DFT results

| compound | symmetry | case | theory | remark | result |
|---|---|---|---|---|---|
| reduced-density amorphous InGaZnO4 (ρ = 4.75 g cm⁻³) | - | In atom (bonded to 5 O at 2.08 to 2.27 Å), defect-free, melt-quenched sample 3 | r²SCAN with semicore states | such values missed their lab check, which had only other elements; a learned potential made the glass | ¹¹⁵In nuclear quadrupole coupling constant (C_Q) -60 MHz |
| wurtzite Ga0.75Sc0.25N doped with 2.08% Lu on the cation sites | - | no applied stress, one SQS realization with cell contents Ga35Sc12LuN48, uniformly poled (one domain) | HSE06 | not checked against measurements | elastic modulus C11 301 GPa; elastic modulus C12 137 GPa; elastic modulus C13 118 GPa; elastic modulus C33 264 GPa; elastic modulus C44 83 GPa |
| bilayer of α-In2Se3 (fourfold side down) sliding from AbBcA BaAcB to AbBcA CbBaC stacking | - | bottom-up stacking notation, uppercase anions | LDA | not checked against measurements; rough, as the gap is nearly or fully closed; a layer's own planes slip at some shifts, so it may keep its form only by symmetry | change in electrostatic potential difference across the slab (vacuum above minus vacuum below) -49.9 mV; switchable 2D polarisation (half the magnitude of the change in vertical dipole per unit area) 0.221 pC/m; peak interlayer shear stress (out of AbBcA CbBaC stacking) 408 MPa |
| rock-salt polymorph of MgO | - | commensurate (001) film on TiN, space group I4/mmm, indexed on the pseudocubic cell with a ≤ b | r²SCAN+rVV10 | this method missed its lab check; functionals give different space groups; r2SCAN+rVV10 missed a lab check of how strain shifts anatase's soft mode | a-axis soft-mode frequency 384 1/cm; soft-mode frequency along the b axis 384 1/cm; soft-mode wavenumber along c 433 1/cm; Δε_soft/ε_ion along a 1; soft-mode fraction of the ionic dielectric tensor component ε_ion,bb 1; Δε_soft/ε_ion along c 1 |
| rutile-type TiO2 with 2 Hf substituted for Ti per 8 formula units | - | one special quasirandom structure, stress-free, space group P1 | r²SCAN+rVV10 | not checked against measurements | effective coordination number of Hf 6; max. Hf displacement from ideal site 0.03 Å; max. O displacement from ideal site 0.12 Å |
| α-Ga2O3 | #167 | Sb replacing Ga (SbGa) | DD-RSH-CAM | - | d_min(Sb–O), q = +2 1.93 Å; off-centre displacement of the Sb atom at charge +2 0.09 Å; d_min(Sb–O), q = 0 2.17 Å; off-centre displacement of the Sb atom at charge 0 0.17 Å |
| rutile (TiO2) | - | oxygen–titanium divacancy (VO–VTi), charge -1, spin 1/2, about C1 symmetry, nucleus: O with 3 Ti at 1.95 to 1.98 Å, 2.45 Å from the atom with the most spin | r²SCAN on HSE06 geometries | this charge is never the stable one; in a test radical the isotropic part was over 25% off the all-electron value | isotropic ¹⁷O hyperfine constant A_iso -28.9 MHz; b(¹⁷O) in A∥ = a + 2b -21.4 MHz |
| gas-phase dissociation GaCl(OMe)⁺ → Ga(OMe) + Cl⁺ | - | - | ωB97M-V//ωB97X-D3(BJ) | not checked against measurements | 0 K dissociation energy 7.29 eV |
| monoclinic HfO2 | P21/c | Cu on Hf's site, charge 0, spin 1/2, about C1 symmetry, nucleus: O with 3 Hf at 2.07 to 2.15 Å, 2.66 Å from the atom with the most spin | HSE06 | a lower, rearranged state exists | Np↑ − Np↓ in the atom's PAW sphere 0.024 electrons |
| zinc-blende Si0.5Ge0.5 | - | F–O defect pair (F_i–O_i), an ordered alloy, charge -1, Cs symmetry, atom: the defect's O, with 1 Si and 1 Ge as neighbours | r2SCAN | the defect has a further local mode, which wasn't calculated | ωE (stiffest axis, all other atoms clamped) 827 1/cm; Einstein wavenumber along the intermediate principal axis (all other atoms fixed) 480 1/cm; ν̃_E (softest axis, all other atoms fixed) 159 1/cm |
| gaseous Ga(NEtMe)3⁺ | - | doublet, cation of: tris(ethylmethylamido)gallium | ωB97X-D3(BJ) | - | zero-point vibrational energy 9.056 eV |
| the gas-phase reaction Pd(CO)3 → Pd(CO)2 + CO | - | - | ωB97M(2)//PBE0-D3(BJ) | not checked against measurements | bond dissociation enthalpy, ΔH_298 74.8 kJ mol⁻¹ |
| the fourth transition state in the aqueous cleavage of the Sn-O bond of Sn(OH)3-OGa(OH)2(H2O) (a cluster model of an oxide of In, Ga, Zn or Sn, such as IGZO or ITO) by H3PO4 | - | 3 further explicit waters, etchant at 1 mol/L, a path on which the metal first binds the new group; at this point: Sn-O breaks | ωB97M-V/SMD//B3LYP-D4 | - | charge of the central Sn in Knizia's intrinsic atomic orbital scheme 1.99 e; intrinsic atomic orbital (IAO) charge of the departing oxygen -0.91 e |
| GaAs (F-43m) with Te on 6.25% of the As sites (1.4×10²¹ cm⁻³) | - | periodic array of neutral dopants, at the undoped r2SCAN lattice, no spin-orbit coupling | TASK on r²SCAN geometries | the same calculation in HSE06 missed its lab check; the sampled k-points may miss some valleys | upward shift of the absorption onset energy (pristine host, same electron density, uniform neutralising background) 0.876 eV; electron optical effective mass (undoped host, same electron concentration, jellium background) 0.237 m_0; intraband plasma frequency of the pure host at equal electron doping with a homogeneous neutralizing background 2.83 eV |
| pair of neutral Ti and Cd atoms in vacuum | - | lowest electronic state found, unrestricted calculation | scalar-relativistic r²SCAN | - | number of spin-up minus spin-down electrons with the atoms 1.3 Å apart 4; number of spin-up minus spin-down electrons with the atoms 1.4 Å apart 4; number of spin-up minus spin-down electrons with the atoms 1.5 Å apart 4; number of spin-up minus spin-down electrons with the atoms 1.6 Å apart 4; number of spin-up minus spin-down electrons with the atoms 1.8 Å apart 4; number of spin-up minus spin-down electrons with the atoms 2 Å apart 4 |
| a regular Si-O bond near the interface of amorphous HfO2 on amorphous SiO2 | - | 1.3 Å into the amorphous SiO2 from interface 1, total charge 0, reaction: Si-O + a free H atom → Si• + H-O | LC-ωPBE + transition-state theory with a kT/h prefactor | one path at one site in one model; the bonds that change differ from those named; the path may cross electronic states; an end point may not be fully relaxed; more than one step, with one saddle converged; not checked against measurements | decadic logarithm of the forward rate constant in 1/s, corrected for zero-point energy, at 125 °C -15.6; decadic logarithm of the forward rate constant in 1/s, corrected for zero-point energy, at 400 °C -3.7 |
| bare RuAl(110) | - | surface Al atom (bonded to 6 Ru and 2 Al, and to O of the adsorbate; 0.1 Å above the adsorbate-free surface's top heavy atom) beside intact adsorbed AlMe2(OiPr), coverage 1.00 per nm² | PBEsol ΔSCF on r²SCAN+rVV10 geometries | its lab check passed, but had no case like this; at best metastable, as a reacted form is lower | XPS chemical shift of Al 2p3/2 from the substrate component 0.67 eV |
| gaseous (SiF3)2O | - | name: hexafluorodisiloxane | binary-encounter-Bethe (BEB) theory on Hartree-Fock orbitals with an ωB97M-V threshold | not checked against measurements | total ionization cross section at an incident electron energy of 15 eV 0.0198 Å²; total ionization cross section at an incident electron energy of 20 eV 0.432 Å²; total ionization cross section at an incident electron energy of 30 eV 3.46 Å²; total ionization cross section at an incident electron energy of 50 eV 7.27 Å²; total ionization cross section at an incident electron energy of 70 eV 9.07 Å²; total ionization cross section at an incident electron energy of 100 eV 10.0 Å² |
| individual Bi atom on the (111) surface of Ni | - | - | transition-state theory on r²SCAN+rVV10 with RPBE's prefactor | this method missed its lab check on barriers; only a scale, as the barrier is under 3 kT | Γ_hop per path in the easiest direction at 25 °C 5.3e+10 s⁻¹; Γ_hop per path in the easiest direction at 100 °C 9.7e+10 s⁻¹; Γ_hop per path in the easiest direction at 250 °C 1.9e+11 s⁻¹; Γ_hop per path in the easiest direction at 400 °C 2.8e+11 s⁻¹ |
| gas-phase dissociative electron attachment e⁻ + AsH2(NEtMe) → AsH(NEtMe)⁻ + H | - | - | PBE0-D3(BJ)//ωB97X-D3(BJ) | not checked against measurements | thermodynamic threshold energy at 0 K 1.85 eV |
| the gas-phase ion-pair formation e⁻ + CFBr2I → CFBr2⁺ + I⁻ + e⁻ | - | - | B2GP-PLYP-D3(BJ)//ωB97X-D3(BJ) | not checked against measurements | thermodynamic threshold energy at 0 K 6.90 eV |
| wurtzite AlN | P63mc | Sn on Al's site, charge +1, no free-carrier scattering, 1e20 defects/cm³, 300 K, relaxation-time approximation | r²SCAN + T-matrix and Boltzmann transport | this method missed its lab check on dopants that give free carriers; the defect's scattering is probably a little low | phonon frequency f_50 at 50% of the accumulated κph 6.3 THz; phonon mean free path (MFP) at which cumulative κ reaches 50% of the total 76 nm |
| pair of neutral Cr and Cs atoms in vacuum | - | lowest electronic state found, unrestricted calculation | scalar-relativistic r²SCAN | - | ⟨S²⟩ at 1.3 Å 3.76; ⟨S²⟩ at 1.4 Å 3.77; ⟨S²⟩ at 1.5 Å 3.78; ⟨S²⟩ at 1.6 Å 3.80; ⟨S²⟩ at 1.8 Å 8.79; ⟨S²⟩ at 2 Å 8.85 |
| bare W(110) substrate | - | ordered monolayer of the phosphonic acid C12H27O3P (R-PO(OH)2 → RPO3H* + ½ H2, R = dodecyl), areal density 4.72 nm⁻², 1-molecule supercell | r²SCAN+rVV10 on rev-vdW-DF2 geometries | this kind of calculation missed its lab check; such changes were mostly too negative | ΔΦ -3.23 eV |
| Ge dangling bond back-bonded to three O atoms near the GeO2/Ge(001) interface | - | within non-crystalline GeO2, 3.6 Å from interface no. 2 | HISS | one site in one model; shallow levels aren't counted | charge state of lowest formation energy with EF at the germanium valence band edge 1 e; q(EF = EC), Ge -1 e |
| CO adsorbate on Si(111) with a complete Si–Cl termination layer | - | intact molecule, surface coverage 0.87 nm^-2 | ωB97M-V//r²SCAN+rVV10 | not checked against measurements | binding energy to the surface (negative if bound) -0.09 eV |
| zircon (ZrSiO4) | - | Y replacing Si (YSi) | HSE06 | a charge may not be stable; the carriers may be the host's own; the host's gap may be too narrow; not checked against measurements | (3+/2+) level relative to the valence band maximum 0.30 eV; (3+/2+) level's depth below the conduction band minimum 6.15 eV |
| Ru(0001) slab with an ordered (2×2) overlayer of O adatoms in threefold hcp positions (¼ monolayer) | - | surface Ru atom (bonded to O and 9 Ru, and to 2 C and Ru of the adsorbate; 1.0 Å below the adsorbate-free surface's top heavy atom; one of 3 alike) beside intact adsorbed tricarbonyl(1,3-cyclohexadiene)ruthenium, at a coverage of 0.99/nm² | r²SCAN on r²SCAN+rVV10 geometries | - | atoms-in-molecules (AIM) charge on Ru in the ground state 0.35 e; Bader charge on Ru in the core-hole state, including the charge of the hole 0.03 e |
| non-crystalline In–Ga–Zn oxide with [In]:[Ga]:[Zn] = 10:1:1 | - | Zn atom (neighbours O at 2.01, 2.01, 2.02, 2.13 and 2.43 Å; nearest metal Ga at 3.01 Å; 2.42 Å from the defect) at interstitial H (charge +1; as a hydroxyl; nearest metals Zn at 2.4 Å, In at 2.6 Å, Ga at 2.6 Å, In at 2.7 Å and In at 2.8 Å) | LAK on r²SCAN geometries | such values missed their lab check; a learned potential made the glass | nuclear quadrupole coupling constant C_Q of ⁶⁷Zn 13.3 MHz; asymmetry parameter of the nuclear quadrupole interaction 0.69 |
| gaseous GaMe2(NMe3) | - | name: dimethyl(trimethylamine)gallium | ωB97M-V//ωB97X-D3(BJ) | - | r_rms of the extra electron's orbital in the relaxed anion 2.2 Å |
| hydrogenated amorphous silicon carbonitride (SiCN:H) with 39% H (modelled as Si36N22C28H54) | - | reaction Si-N + HF → Si-F + H-N of one molecule with one Si-N bond, at one 1.73 Å bond picked as typical, with the attacked Si bonded to 1 H and 3 N, and the leaving N to 3 Si at angles of 100° and 131° to the bond, before the molecule comes | r²SCAN+rVV10 | the glass is a bond-switching model | q_Bader(attacked Si) 3.00 e; Bader charge of the leaving nitrogen -2.30 e |
| Σ9(114)[1-10] symmetric tilt GB in fcc Ir | - | - | r²SCAN + Landauer transport | this method missed its lab check; a lower structure may exist | AR 0.553 fΩ m²; mean electron reflectance 53.1 %; Landauer conductance per unit area 0.9600 ×10¹⁵ S/m² |